Calculated properties

compound & space group & case & functional & remark & result \\
\hline
Ni$_{3}$MoTi$_{4}$ & Cmmm, no. 65 & - & DFT (r2SCAN) & - & site magnetic moment (max.) 0.46 μ_B; magnetisation μ$_{0M}$ 0.00 T; absolute spin polarisation at the Fermi level 0.00 %; energy gain of the FM state over the most stable alternative spin configuration -11 meV per magnetic atom \\
Mn$_{20}$Li$_{7}$O$_{40}$ & Cm, no. 8 & - & r2SCAN+U & - & E$_{form}$ -2.0 eV atom⁻¹ \\
WHfO$_{5}$ & P-1, no. 2 & - & HSE06+D3 & - & V/N 12 Å³ per atom \\
Bi2MoO5 & P1 & - & r2SCAN+rVV10 & - & mass density 8.16 g cm⁻³; formation energy ΔE$_{cp}$ relative to the most competing phases 61 meV atom⁻¹; E$_{coh}$ per atom 4.83 eV atom⁻¹; total density of states (TDOS) at E$_{F}$ 0.05 per eV per atom \\
ZnCoTiSb$_{2}$ & P2$_{1}$/m, no. 11 & - & r2SCAN+rVV10 & - & mass density 6.51 g cm⁻³; formation energy ΔE$_{cp}$ relative to the most competing phases 161 meV atom⁻¹; E$_{coh}$ per atom 3.70 eV atom⁻¹; total density of states (TDOS) at E$_{F}$ 0.26 per eV per atom \\
Mn$_{11}$V$_{3}$Nb$_{4}$ & P-3m1, no. 164 & (20-21) facet & DFT (r2SCAN) & - & surface energy σ 2.2 J/m2 \\
MoFe$_{3}$O$_{6}$ & Pna2$_{1}$, no. 33 & - & r2SCAN+U & - & magnetic moment per atom 0.0 μ_B/atom \\
Ru$_{2}$TiCrBa$_{3}$KO$_{12}$ & Cmme, no. 67 & - & DFT (r2SCAN) & - & rigidity modulus 111 GPa; Young's modulus (Y) 275 GPa \\
La5Ir3 & R-3m & - & DFT (r2SCAN) & the magnetic order is undecided & site magnetic moment (max.) 0.03 μ_B; magnetisation μ$_{0M}$ 0.03 T; absolute spin polarisation at the Fermi level 10 % \\
Zn4Te3Se & I-42m & - & HSE06's gap, shifted by Allen-Heine-Cardona theory (r2SCAN) and a learned potential's expansion (of a structure that only it relaxed) & - & E$_{g}$ (300 K, r2SCAN phonons) 2.01 eV \\
Nb$_{3}$TiS$_{6}$ & P6$_{3}$22, no. 182 & j: 0.2, double counting: fixed, bands: pbesol, kelvin: 600 & PBEsol+DMFT at 600 K with J = 0.2 eV and a fixed double counting & - & spectral weight on magnetic ions normalised to the total at the poorer edge of the DMFT energy gap, assigned 0 if there is no gap or a broad band sets it 0.00 % \\
NbLi$_{4}$O$_{5}$ & P1, no. 1 & - & DFT (r2SCAN) & - & mass density 3.48 g cm⁻³; formation energy ΔE$_{cp}$ relative to the most competing phases 65 meV atom⁻¹; E$_{coh}$ per atom 5.04 eV atom⁻¹ \\
ScAl2N3 & Amm2 & - & DFT (r2SCAN) & - & V/N 11 Å³ per atom \\
CaPb(BO₃)₂(10-17) slab & R-3 & - & DFT (r2SCAN) & - & surface energy σ 0.9 J/m2 \\
Ti$_{3}$Fe$_{8}$O$_{16}$ & Cmc2$_{1}$, no. 36 & - & r2SCAN+U & - & site magnetic moment (max.) 3.87 μ_B; magnetisation μ$_{0M}$ 0.70 T; energy gain of the FM state over the most stable alternative spin configuration -63 meV per magnetic atom \\
IrFe & P-6m2, no. 187 & - & DFT (r2SCAN) & - & V/N 13 Å³ per atom \\
HfRhAg$_{3}$O$_{5}$ & Pc, no. 7 & - & r2SCAN+rVV10 & - & mass density 8.24 g cm⁻³; formation energy ΔE$_{cp}$ relative to the most competing phases 62 meV atom⁻¹; E$_{coh}$ per atom 5.08 eV atom⁻¹ \\
NiSbO$_{5}$P & C2/c, no. 15 & - & r2SCAN+U+rVV10 & - & V/N 12 Å³ per atom \\
Au$_{2}$Se & I4$_{1}$/amd, no. 141 & nonmagnetic calculation & r2SCAN+rVV10 & - & mass density 12.42 g cm⁻³; E$_{coh}$ per atom 3.45 eV atom⁻¹; total density of states (TDOS) at E$_{F}$ 0.083 per eV per atom \\
BiSn$_{2}$Al & Pmn2$_{1}$, no. 31 & - & r2SCAN+rVV10 & - & magnetic moment per atom 0.0 μ_B/atom \\
MnRhAl2 & P4/mmm & - & DFT (r2SCAN) & - & bulk elastic modulus 131 GPa \\
Ag$_{2}$SiO$_{5}$ & P-1, no. 2 & - & DFT (r2SCAN) & - & E$_{form}$ -1.2 eV atom⁻¹ \\
NbSrRbO$_{4}$ & P2$_{1}$2$_{1}$2$_{1}$, no. 19 & - & hybrid DFT (HSE06) & - & calculated VBM–CBM gap 6.0 eV \\
Fe16Al4Ge3O32 & P1 & - & DFT (r2SCAN) & - & mass density 5.03 g cm⁻³; formation energy ΔE$_{cp}$ relative to the most competing phases 50 meV atom⁻¹; E$_{coh}$ per atom 5.38 eV atom⁻¹ \\